Simulation summary

When an H atom (neighbours Ga at 1.58 Å (which has 3 O); nearest O at 2.77 and 2.84 Å) at an O vacancy holding one H (charge +1; as H on metal; the missing O was bonded to 1 In, 1 Ga and 1 Zn; nearest metals Ga at 1.5 Å, Zn at 2.4 Å, In at 3.3 Å, Zn at 3.4 Å and Zn at 3.4 Å) in reduced-density amorphous InGaZnO4 (ρ = 5.24 g cm⁻³) is calculated with DFT-r2SCAN (remark: such values missed their lab check, which had only other elements; a learned potential made the glass), the ²H quadrupolar coupling constant (C_Q) is 0.068 MHz and the η_Q is 0.11.